Simulation summary

RPBE//rev-vdW-DF2 run on Langmuir–Hinshelwood step cyclo[CCHCH(O)CHCHCH](a) + O(a) → cyclo[CCH(O)CHCCHCH](a) + OH(a) over W(110) (remark: not checked against measurements) finished: energy change of the surface reaction, each species adsorbed on its own = 1.52 eV
ωB97M-V//ωB97X-D3(BJ) run on gaseous MoO(Me-amd), name: (N,N'-dimethylacetamidinato)oxomolybdenum (remark: not checked against measurements; a ground state's spin is unsure) finished: adiabatic electron affinity E_ea = 0.33 eV, E(neutral) − E(anion) at the anion's equilibrium geometry = 0.39 eV
rev-vdW-DF2//r2SCAN+rVV10 run on clean Si(001)-2×1, reaction SbH3(g) → SbH2* + H* (dissociative adsorption; SbH2 goes to the Si atom and H to the Ge atom) at the two atoms of one dimer (bare Si and bare Ge), 2.36 nm² cell (remark: r2SCAN+rVV10 missed its lab check on barriers; a lower path may exist) finished: activation energy with respect to the adsorbed reactant = 0.61 eV, transition-state energy relative to the separated reactants = -0.24 eV, reverse barrier height E_b,rev = 1.69 eV
a collision-limit estimate on CCSD(T)//PBE0-D3(BJ) run on gas-phase reaction BiMe2(NiPr2) → BiMe2 + NiPr2 (remark: not checked against measurements) finished: log10 of the upper-bound first-order rate constant (s⁻¹) in the high-pressure limit at 200 °C = 0.1, log10 of the upper-bound first-order rate constant (s⁻¹) in the high-pressure limit at 300 °C = 3.5, log10 of the upper-bound first-order rate constant (s⁻¹) in the high-pressure limit at 400 °C = 5.9
r²SCAN run on monoclinic gallia, Mn on the Ga site, Ga site with O coordination number 6 and average bond distance 2.00 Å, supercell moment 4 μB for charge 0, 5 μB for charge -1 (remark: this method missed its lab check) finished: acceptor ionization energy (0/-1) = 2.87 eV, E_CBM - E(0/-1) = 0.15 eV
transition-state theory with Eckart tunneling on CCSD(T)//ωB97X-D3(BJ) run on the gas-phase ligand exchange BCl3 + SiH(CH3)3 → BHCl2 + SiCl(CH3)3 (remark: not checked against measurements) finished: log10(k_∞/cm³ molecule⁻¹ s⁻¹) at 100 °C = -23.8, log10(k_∞/cm³ molecule⁻¹ s⁻¹) at 200 °C = -21.8, log10(k_∞/cm³ molecule⁻¹ s⁻¹) at 300 °C = -20.5, log10(k_∞/cm³ molecule⁻¹ s⁻¹) at 400 °C = -19.5
PBEsol run on orthorhombic Pca2₁ HfO₂, in-plane cell vectors of the polar phase's (101) plane scaled by +1% biaxial strain, own orientation of lowest energy (remark: not checked against measurements) finished: energy above the polar Pca2_1 film = -0.2 meV per formula unit
HSE06 run on two H at a single O vacancy site in InGaZnO₄ in the amorphous phase (remark: a learned potential made the glass; not checked against measurements; the RPA puts such levels lower in energy; some of its traps are shallow in r2SCAN, and may ionise in a larger cell) finished: transition energy E(+2/0), standard deviation over sites = 0.22 eV, σ[ε(+2/0)] over sites, any downhill hops included for each charge state = 0.28 eV
scalar-relativistic PBE0 run on isolated system of one neutral rhodium atom and one neutral indium atom, CM-frame energies, classical scattering off the repulsive wall of the lowest electronic state found (remark: not checked against measurements) finished: transport cross-section σ_tr at E = 100 eV = 5.23 Å², transport cross-section σ_tr at E = 300 eV = 3.36 Å², transport cross-section σ_tr at E = 1000 eV = 1.88 Å², transport cross-section σ_tr at E = 3000 eV = 1.04 Å²
HSE06 run on 4H-silicon carbide, H at an interstitial site (remark: a lower state may be missing; the host's gap may be too narrow) finished: E(+1/-1) - E_VBM = 1.77 eV, E_CBM - E(+1/-1) = 1.37 eV
LAK on r2SCAN geometries run on amorphous 3:1:1 indium-gallium-zinc oxide, Zn atom (bonded to 4 O at 1.92 to 2.03 Å), quenched sample no. 1, free of defects (remark: such values missed their lab check; a learned potential made the glass) finished: nuclear quadrupole coupling constant C_Q of ⁶⁷Zn = 14.5 MHz
ωB97M-V//ωB97X-D3(BJ) run on the gas-phase ion-pair formation e⁻ + CoS → Co⁺ + S⁻ + e⁻ (remark: not checked against measurements; unsure, as CCSD(T) disagrees) finished: minimum energy thermochemically required for the reaction at 0 K = 8.76 eV